DFT results

Crystal & Symmetry & Case & Theory & Mean bond length d_P–Cd from the defect P to its 4 nearest Cd atoms (64-atom host supercell, 1×1×1 k-mesh) [Å] \\
\hline
zinc-blende cadmium telluride & F$\bar{4}$3m & $\mathrm{P_{Te}}$-$\mathrm{Va_{Te}}$ pair, charge +1, Cs symmetry & HSE06 at r2SCAN's lattice & 2.504 \\